First-principles data

Q: What does DFT-r2SCAN give for the (101̄) facet of CsFSA [P2₁/c] (O-terminated, with N beneath)?
A: The surface energy is 0.12 J/m².

Q: What does DFT-r2SCAN give for the (0001) facet of Hf₅Ge₃ [P6₃/mcm] (terminated by half a layer of Hf, with Hf₃Ge₃ beneath)?
A: The surface energy is 1.89 J/m².

Q: What does DFT-r2SCAN give for the (101̄0) facet of NiMnSe₂ [P3̄m1] (Se-terminated, with NiMn beneath)?
A: The surface energy is 0.63 J/m².

Q: What does DFT-r2SCAN give for the (001) surface of SrCu2As2 [I4/mmm] (ending in half a plane of Sr over As)?
A: The surface energy is 0.63 J/m².

Q: What does DFT-r2SCAN give for the (110) facet of C15 Laves phase BaPt₂ (terminated by half a layer of Pt, with BaPt beneath)?
A: The surface energy is 1.06 J/m².

Task: estimate the DFT-r2SCAN result for the (001) facet of Ba₃In₄Sn₄ [Immm] (Sn-terminated, with 2 In beneath).
Answer: surface energy 0.53 J/m²

Q: What does r²SCAN+U give for the (101) facet of RbBaMnO₄ [Pnma] (terminated by 2 O, with Rb beneath)?
A: The surface energy is 0.49 J/m².

Task: estimate the DFT-r2SCAN result for the (11-20) surface of NiSc7Cl12 [R-3] (ending in Cl over Cl and Cl).
Answer: surface energy 0.21 J/m²

Task: estimate the DFT-r2SCAN result for the (11-1) surface of SrSiS3 [C2/m] (ending in S over S and SiS).
Answer: surface energy 0.23 J/m²

Q: What does DFT-r2SCAN give for the (101̄1) facet of Nb₆Zn₇ [R3̄m] (terminated by half a layer of Zn, with 2 Zn beneath)?
A: The surface energy is 2.22 J/m².

Q: What does DFT-r2SCAN give for the (110) surface of Y3ScAg4 [P4/mmm] (ending in Y3ScAg4 over Y3ScAg4)?
A: The surface energy is 1.10 J/m².

Task: estimate the r²SCAN+U result for the (110) facet of nickel(II) selenite [Pnma] (terminated by half a layer of Se₂O₂, with O beneath).
Answer: surface energy 0.57 J/m²

Q: What does r²SCAN+rVV10 give for the (001) facet of C₁₂H₁₂HoNaO₁₂ [C222₁] (terminated by 2 H (out of CH₂), with O, O, O, C (out of CH₂) and H beneath)?
A: The surface energy is 0.45 J/m².

Q: What does r²SCAN+rVV10 give for the (101) facet of Y₂Se₂S [Immm] (YSe-terminated, with S beneath)?
A: The surface energy is 0.86 J/m².

Task: estimate the DFT-r2SCAN result for the (111) facet of fcc aluminium (Al-terminated, with Al beneath).
Answer: surface energy 0.94 J/m²
In experiments on Al (Fm-3m), the mean surface energy is 1.14 J/m² (in ultra high vacuum or helium).

Q: What does r²SCAN+rVV10 give for the (011) facet of boron thiophosphate [I222] (S-terminated, with S and BP beneath)?
A: The surface energy is 0.13 J/m².

Q: What does DFT-r2SCAN give for the (010) facet of CoPd₂Se₂ [Ibam] (Se-terminated, with Pd beneath)?
A: The surface energy is 0.38 J/m².

Task: estimate the DFT-r2SCAN result for the (001) facet of Co₆Al₅Si [Cmmm] (terminated by half a layer of Al, with 3 Co beneath).
Answer: surface energy 2.99 J/m²

Q: What does DFT-r2SCAN give for the (101) surface of KY(SeO3)2 [Pnma] (ending in O over 2 K)?
A: The surface energy is 0.34 J/m².

Task: estimate the DFT-r2SCAN result for the (101̄0) facet of Sc₂ZrO [P6₃/mmc] (terminated by Zr (out of Sc₂Zr), with 2 Sc (out of Sc₂Zr) and 2 O beneath).
Answer: surface energy 1.37 J/m²

Q: What does DFT-r2SCAN give for the (010) surface of La3SiN4F [Pnma] (ending in La over N)?
A: The surface energy is 0.92 J/m².

Q: What does DFT-r2SCAN give for the (100) surface of Y2Ir2O7 [Fd-3m] (ending in half a plane of Y2Ir2 over O)?
A: The surface energy is 2.28 J/m².

Q: What does DFT-r2SCAN give for the (101̄1) facet of HfTi₂C₂ [R3̄m] (Ti-terminated, with C and Hf beneath)?
A: The surface energy is 3.21 J/m².

Q: What does DFT-r2SCAN give for the (010) facet of RbY(SeO₃)Cl₂ [P1̄] (O-terminated, with Cl beneath)?
A: The surface energy is 0.28 J/m².